Computed values

amorphous InGaZnO4 (cooled at 270 K/ps), Zn atom (bonded to 4 O; 3.25 Å from the defect) at an O vacancy (charge +2; the missing O was bonded to 3 In and 1 Zn; nearest metals In at 1.8 Å, Zn at 2.2 Å, In at 2.4 Å, In at 2.6 Å and Zn at 3.3 Å) / r²SCAN (remark: such values missed their lab check; a learned potential made the glass; includes a lasting rearrangement of the glass) / quadrupole coupling C_Q of ⁶⁷Zn: 21.3 MHz / field-gradient asymmetry η: 0.70